Calculated properties

TaPt2Se2S3Te (#8); r²SCAN+D3(BJ); volume per atom 21.3 Å³ per atom
InAlP2 (Cm); r2SCAN; a-axis length 17.54 Å; unit cell dimension b 4.018 Å; c-axis lattice parameter 8.042 Å
FeNi2, (001)-oriented slab, thickness of about 9 Å, with substitution of the outermost Fe by Pt; EV93; total magnetic moment per atom 1.05 μB per atom
MnFe3 (#139), (100)-oriented surface, film thickness 5.1 Å; PBEsol (remark: doubtful); total magnetic moment per atom 2.16 μB per atom
Ta5WMo4 (#123), (110)-oriented surface, film thickness 9.0 Å; PBEsol; γ_surf 3.01 J/m2
Li5CuO4 (#12), v_Cu^0, 40 atoms/cell; vdW-DF-cx; total spin moment per cell 3 μB; largest atomic spin magnetic moment 0.521 μB
Co3Si (#194), Cr_Co, 1 in every 18 substituted; r²SCAN+rVV10; spin polarization around the Fermi energy -53.92 %; total spin moment per cell 24.29 μB; largest atomic spin magnetic moment 2.131 μB
Nb3W2Mo2 (#166), (10-11)-oriented surface, film thickness 7.7 Å; PBEsol; electronic density of states near the Fermi level (within about 0.2 eV) 0.875 states/eV per atom